| compound | system | method | energy of the HOMO with the atoms 0.7 Å apart [eV] | energy of the HOMO with the atoms 0.8 Å apart [eV] | energy of the HOMO with the atoms 0.9 Å apart [eV] | energy of the HOMO with the atoms 1 Å apart [eV] | energy of the HOMO with the atoms 1.1 Å apart [eV] | energy of the HOMO with the atoms 1.2 Å apart [eV] |
|---|---|---|---|---|---|---|---|---|
| an isolated pair of neutral Ga and Sb atoms | lowest electronic state found | scalar-relativistic r²SCAN | -2.19 | -3.74 | -6.85 | -7.40 | -7.38 | -7.04 |